formula  space group  case  theory  remark  E_vac − EF [eV]
zeta-V4C3 (11-20)  -  film 5.8 angstroms in thickness  HSE06 hybrid DFT  -  3.86
PtPdCu2  -  (110) film, about 8 Å thick, with Au for the outermost Cu  DFT-LDA  -  5.77
MnAl4  -  (110)-cut slab, film thickness ~9 Å, {210}-oriented with respect to the parent cubic axes, Ga in place of the outermost Al  DFT (PBEsol)  -  4.41
TiCo  -  (001) film, about 8 Å thick  DFT (PBEsol)  -  4.40
tetragonal Pd4Te (101)  P-42_1c  film 7.9 angstroms in thickness  DFT (PBEsol)  -  4.48
monoclinic Bi3SeS3 (010)  P2_1/m  film 9.6 angstroms in thickness  HSE06 hybrid DFT  -  4.02
cubic TiCoNiZn (110)  F-43m  film 4.1 angstroms in thickness  r2SCAN meta-GGA  -  4.29
orthorhombic LaRhSn2 (100)  Cmcm  film 11.3 angstroms in thickness  BEEF-vdW  -  3.94
rhombohedral Ta7Ir6 (10-11)  R-3m  film 4.5 angstroms in thickness  DFT (PBEsol)  -  4.44
rhombohedral Hf2TaS3Se3  R3  two-dimensional crystal, thickness 1 layer  HSE06+D3(BJ)  doubtful  4.94
hexagonal ScInAl (11-20)  P-6m2  film 13.9 angstroms in thickness  r²SCAN+D3(BJ)  -  4.28
tetragonal YRu4Sn6 (001)  I-42m  film 14.7 angstroms in thickness  DFT (PBEsol)  -  4.66
monoclinic CoTi2Se4 (110)  C2/m  film 10.0 angstroms in thickness  optB88-vdW  -  4.93
tetragonal Y4RuCu3 (110)  P4/mmm  film 4.8 angstroms in thickness  HSE06 hybrid DFT  -  3.16
cubic TiV2Mo (110)  Fm-3m  film 6.5 angstroms in thickness  r2SCAN meta-GGA  -  4.64
AuCu2Sn4  -  (0001)-cut slab, around 9 Å in thickness, indices relative to the ordered structure's axes  DFT (PBEsol)  -  4.36